MgIr2O4 (#227), (111) slab | r2SCAN (remark: may be polar) | γ_surf 1.82 J/m²